Simulation summary

gas-phase dissociative ionization e⁻ + MgMeCl → MgCl⁺ + CH3 + 2 e⁻ by ωB97M-V//ωB97X-D3(BJ) (remark: not checked against measurements) -> thermodynamic energy threshold E_thr at 0 K 10.45 eV
the gas-phase dissociative ionization e⁻ + SnH2 → SnH + H⁺ + 2 e⁻ by ωB97M-V//ωB97X-D3(BJ) (remark: not checked against measurements) -> thermodynamic energy threshold E_thr at 0 K 16.03 eV
the gas-phase dissociative ionization e⁻ + Sn(OH)(OiPr) → Sn(OH) + OiPr⁺ (rearranged) + 2 e⁻ by CCSD(T)//ωB97X-D3(BJ) (remark: not checked against measurements) -> thermodynamic energy threshold E_thr at 0 K 9.38 eV
dissociative attachment process e + PF2 → F⁻ + PF in the gas phase by r2SCAN-D4//ωB97X-D3(BJ) (remark: not checked against measurements) -> thermodynamic energy threshold E_thr at 0 K 1.82 eV
gas-phase dissociative ionization e⁻ + iPrOH → CH3CH(CH2)OH + H⁺ + 2 e⁻, parent molecule: isopropanol by CCSD(T)//ωB97X-D3(BJ) -> thermodynamic energy threshold E_thr at 0 K 17.94 eV
gas-phase dissociative ionization e⁻ + SiMeI → SiMe⁺ + I + 2 e⁻ by ωB97M-V//ωB97X-D3(BJ) (remark: not checked against measurements) -> thermodynamic energy threshold E_thr at 0 K 9.85 eV
gas-phase dissociative electron attachment e⁻ + SiEtF3 → SiEtF2 + F⁻ by ωB97M-V//ωB97X-D3(BJ) (remark: not checked against measurements) -> thermodynamic energy threshold E_thr at 0 K 3.72 eV
gas-phase electron-impact dissociative ionization e + TaO2Cl → TaO2⁺ + Cl + 2e by ωB97M-V//ωB97X-D3(BJ) (remark: not checked against measurements) -> thermodynamic energy threshold E_thr at 0 K 13.25 eV